Calculated properties

[PET-OMat-S (machine-learned potential)] Fe2Co5Ni5 (space group C2/m), -0.5% isotropic strain within the (010) plane: volume = 10.9 Å³ per atom
[PBEsol] Si3As4 (space group P-43m): volume = 21.2 Å³ per atom